First-principles data

C₈H₃BrO₄Zn (space group P2₁/c, No. 14) by r2SCAN+rVV10 => avg. Bader charge (Zn) 1.42 e, avg. Bader charge (H) 0.09 e, avg. Bader charge (C) 0.43 e, avg. Bader charge (O) -1.26 e, avg. Bader charge (Br) -0.04 e